| Compound | Symmetry | Case | Theory | Remark | Result |
|---|---|---|---|---|---|
| clean Si(001)-2×1 | - | reaction PCl3(g) → PCl2* + Cl* (dissociative adsorption; the two halves go to opposite ends of two neighbouring dimers) at whichever two nearby dimer atoms give the lowest path (bare Si and bare Si), 2.36 nm² cell | transition-state theory on HSE06-D3(BJ)//r²SCAN+rVV10 | r2SCAN+rVV10 missed its lab check on barriers | decadic logarithm of the rate per available site in 1/s, from the gas phase over the barrier, at 1 Torr and 600 °C 3.9; decadic logarithm of the rate per available site in 1/s, from the gas phase over the barrier, at 1 Torr and 800 °C 3.4; decadic logarithm of the rate per available site in 1/s, from the gas phase over the barrier, at 1 Torr and 1000 °C 3.1; log10 of the rate coefficient in s⁻¹ for crossing the barrier out of the adsorbed state at 400 °C 8.5; log10 of the rate coefficient in s⁻¹ for crossing the barrier out of the adsorbed state at 600 °C 9.5; log10 of the rate coefficient in s⁻¹ for crossing the barrier out of the adsorbed state at 800 °C 10.1 |
| Si-terminated NbSi$_2$(10$\bar{1}$2) with one Nb atom 1.2 Å below the surface replaced by Mg | - | - | rev-vdW-DF2 | - | Mg height above the topmost atoms of the clean surface -0.50 angstrom; Mg displacement from the ideal lattice site 0.73 angstrom; shortest d(Mg–Si) 2.76 angstrom; shortest d(Mg–Nb) 3.23 angstrom; Mg Bader charge 1.43 e; maximum host-atom displacement 0.63 angstrom |
| Ge DB backed by three Ge atoms near the Ge(001)/HfO$_2$ interface | - | 0.7 Å into the Ge from interface 2, the lower (001) face of Ge against HfO2, total charge +1, reaction: Ge-H + H on an anion → bare Ge + H2 | DFT (r2SCAN) | one path at one site in one model; the end was held apart, and is no minimum; the H2 is bound to the site; not checked against measurements | relative energy of the final state (zero = isolated neutral dangling bond + H$_2$ gas + hole at E$_V$ of Ge) 0.42 eV |
| gaseous AlH(NH2) | - | name: amidohydridoaluminium | B2GP-PLYP-D3(BJ)//ωB97X-D3(BJ) | not checked against measurements | vertical IE 7.73 eV; adiabatic IE 6.82 eV; vertical electron affinity 0.53 eV; EA_adiab 0.84 eV; vertical detachment energy of the anion 1.12 eV |
| amorphous multicomponent oxide with In, Ga and Zn cations in a mole ratio of 2:1:2 | - | In atom (neighbours O at 2.07, 2.11, 2.21, 2.27, 2.35 and 2.58 Å; nearest metal Zn at 3.04 Å; 5.05 Å from the defect) at an O vacancy holding one H (charge 0; as H on metal; the missing O was bonded to 1 In, 1 Ga and 1 Zn; nearest metals Ga at 1.8 Å, Zn at 1.9 Å, In at 2.7 Å, Zn at 3.0 Å and Zn at 3.3 Å) | DFT (r2SCAN) | a learned potential made the glass; it may ionize in a larger cell; this form is never the stable one in HSE06 | s-channel spin population in the atom's projector augmented-wave sphere 0.003 electrons; l = 1 projected spin population in the atom's PAW augmentation sphere 0.002 electrons; d spin density integrated over the atom's PAW sphere 0.001 electrons |
| β-Si$_3$N$_4$ | - | Rh interstitial, net spin 1 μB at charge -2 and 0 μB at charge -3 | hybrid DFT (HSE06) | one charge is never the lowest (negative U); the same atoms are lower as another defect; such values missed their lab check | E$_{rel}$ (q = -2, from the q = -3 geometry) 0.90 eV; S$_{HR}$ in charge state -2, from the geometry of charge state -3 17; ħΩ (charge -2, -2/-3 configuration coordinate) 44 meV; E$_{rel}$ (q = -3, from the q = -2 geometry) 1.23 eV; S$_{HR}$ in charge state -3, from the geometry of charge state -2 17; ħΩ (charge -3, -2/-3 configuration coordinate) 68 meV |
| single copper adatom on Ta(110) whose surface layer is a quarter Sn | - | - | r²SCAN+rVV10 | not checked against measurements; the added element's arrangement is assumed | hopping barrier along the easiest diffusion direction 0.761 eV; exchange-mechanism migration barrier of the adatom at the surface 1.137 eV |
| Al(CH3)2F adsorbed on Mo(111) | - | - | detailed balance with unit sticking on r²SCAN+rVV10//rev-vdW-DF2 | the same calculation in rev-vdW-DF2 missed its lab check on binding energies | log10 k$_{des}$(200 °C) in s⁻¹ -19.0; log10 k$_{des}$(300 °C) in s⁻¹ -12.4; log10 k$_{des}$(400 °C) in s⁻¹ -7.9 |
| gaseous C5H5 (SMILES [C]1=CC=CC1) | - | - | ωB97M-V//ωB97X-D3(BJ) | not checked against measurements; a ground state's spin is unsure | adiabatic IE 8.22 eV |
| LaPd$_2$Al$_3$ | No. 191 | r2SCAN structure | LAK | - | mean Fermi velocity v$_F$ 7.59 ×10⁵ m/s |
| hydroxylated ($\bar{1}$11) surface of monoclinic ZrO$_2$ with 4.5 bridging OH groups per nm² | - | C atom (in C7H11HfN; bonded to 3 H and N; one of 2 alike) of the adsorbed product of the step O-H* + O-Hf(C5H5)(NMe2)2* → (O)2Hf(C5H5)(NMe2)* + HNMe2 (earlier: HfCp(NMe2)3 binds at O-H and loses NMe2 as HNMe2), coverage 0.75 per nm² | r²SCAN+rVV10 | the product may have lower forms | smallest bond length d(C–H) 1.09 angstrom; longest C–H bond length 1.10 angstrom; bond distance R(C–N) 1.47 angstrom; Δz above the uppermost heavy atom of the adsorbate-free surface 2.2 angstrom |
| Hf$_{0.5}$Zr$_{0.5}$O$_2$:Be (3.12 cat%) in the monoclinic P21/c phase with compensating V_O on 1.56% of sites | - | stress-free, one quasi-random Zr16Hf15BeO63 cell | DFT (PBEsol) | not checked against measurements | shortest pseudocubic lattice parameter 5.106 angstrom; median of the three pseudocubic lattice parameters 5.185 angstrom; longest cell edge in the pseudocubic setting 5.290 angstrom |
| gaseous V(O)H2⁺ | - | triplet, rearranged, cation of: dihydridooxovanadium | r²SCAN-D4//ωB97X-D3(BJ) | the singlet is spin-contaminated, so the true gap is probably about twice this | electronic energy of the singlet state with respect to the triplet state 0.16 eV |
| the reaction Mo(NH)Cl3* + H* → Mo(NH)Cl2* + HCl* on Mo/N-terminated β-Mo2N(001) | - | - | r²SCAN+rVV10//rev-vdW-DF2 | the same calculation in rev-vdW-DF2 missed its lab check; the program warned about an electronic state; the saddle is mainly another motion than the bond's breaking | energy barrier measured from the isolated adsorbed reactants 2.93 eV |
| monoclinic HfO2 | P21/c | interstitial B, net spin 0 μB at charge +1 and 1 μB at charge 0 | DFT (r2SCAN) | one charge is never the lowest (negative U); from an extrapolated curve; such values missed their lab check | E$_{rel}$ (q = 0, from the q = +1 geometry) 1.00 eV; S$_{HR}$ in charge state 0, from the geometry of charge state +1 25 |
| two-atom system of uncharged Sr and Hf in free space | - | lowest electronic state found, positive if the Hf end is positive | scalar-relativistic r²SCAN | - | net electric dipole at a pair distance of 0.8 Å -1.91 D; net electric dipole at a pair distance of 0.9 Å -1.35 D; net electric dipole at a pair distance of 1 Å -0.33 D; net electric dipole at a pair distance of 1.1 Å -0.48 D; net electric dipole at a pair distance of 1.2 Å -0.50 D; net electric dipole at a pair distance of 1.3 Å -0.57 D |
| alpha-quartz SiO2 | P3221 | F on O's site next to F on O's site, in its lowest form at each charge | hybrid DFT (HSE06) | the pair may not be bound; not checked against measurements | ΔE$_f$ (q = +2, E$_F$ = E$_{VBM}$) at a hydrostatic volume change ΔV/V$_0$ = -1.5% -43 meV; ΔE$_f$ (q = +2, E$_F$ = E$_{VBM}$) at a hydrostatic volume change ΔV/V$_0$ = +1.5% 55 meV; ΔE$_{form}$ (-2% biaxial strain, (001) plane, q = +2, E$_F$ at VBM) -121 meV; ΔE$_{form}$ (+2% biaxial strain, (001) plane, q = +2, E$_F$ at VBM) 168 meV; change in defect formation energy at -1% strain under uniaxial stress along [100] for charge state +2, most favorable orientation, Fermi level at the VBM -71 meV; change in defect formation energy at +1% strain under uniaxial stress along [100] for charge state +2, most favorable orientation, Fermi level at the VBM 21 meV |
| zinc-blende AlAs | - | Cu replacing Al, charge -2, no free-carrier scattering, 1e20 defects/cm³, 300 K, relaxation-time approximation | r²SCAN + T-matrix and Boltzmann transport | this method missed its lab check on dopants that give free carriers; the defect's scattering is probably a little low | frequency below which phonons contribute 50% of κ$_L$ 1.6 THz; phonon mean free path (MFP) at which cumulative κ reaches 50% of the total 350 nm |
| two-atom system of uncharged Ge and In in free space | - | lowest electronic state found, classical scattering by the repulsive part of the potential, by centre-of-mass energy | scalar-relativistic r²SCAN | not checked against measurements; the basis may hold a barely bound electron too tightly | σ$_{MT}$(E = 3000 eV) 0.845 Å² |
| an isolated pair of neutral Zn and Tc atoms | - | lowest electronic state found, head-on collision, by centre-of-mass energy | scalar-relativistic CCSD(T) | not checked against measurements | minimum internuclear distance at a collision energy of 1000 eV 0.610 angstrom; minimum internuclear distance at a collision energy of 3000 eV 0.4357 angstrom |
| wurtzite ZnO with 4.17% uncompensated vacancies on the oxygen sublattice | - | stress-free, Zn48O46 cell, lowest unconstrained path found for polarization reversal in 48 formula units | DFT (r2SCAN) | not checked against measurements | ΔE$_{sw}$ (switching barrier) 57.7 meV per formula unit |
| amorphous InGaZnO4 of low density (4.75 g/cm³) | - | Zn atom (bonded to 4 O; 3.94 Å from the defect) at an O vacancy holding one H (charge -1; as H on metal; the missing O was bonded to 2 In and 1 Ga; nearest metals Ga at 1.7 Å, In at 2.6 Å, Ga at 3.2 Å, Zn at 3.3 Å and In at 3.5 Å) | DFT (r2SCAN) | such values missed their lab check; a learned potential made the glass; it may ionize in a larger cell; metals trap two of the electrons, and in HSE06 such forms are almost never as stable as charge +1 | ⁶⁷Zn C_Q 29.1 MHz; electric field gradient asymmetry parameter 0.55 |
| the gas-phase reaction PdCl2(PMe3)2 → PdCl(PMe3)2 + Cl | - | - | ωB97M-V//PBE0-D3(BJ) | not checked against measurements | bond strength as the dissociation enthalpy at T = 298 K 364.0 kJ/mol; Gibbs energy change on reaction at 298 K and 1 bar 318 kJ/mol; Gibbs energy change on reaction at 500 K and 1 bar 287 kJ/mol; Gibbs energy change on reaction at 700 K and 1 bar 257 kJ/mol |
| amorphous Ta2O5 with 4.7 OH per nm² | - | reaction O-H* + MoOF4 → O-MoF4(OH)*, 1.27 nm² cell | HSE06-D3(BJ)//r²SCAN+rVV10 | not checked against measurements; one patch of a glass that a learned potential made; other bonds change too; the slab has a lower form | ΔE$_{rxn}$ (separated reactants → adsorbed products, surface annealed) -1.52 eV |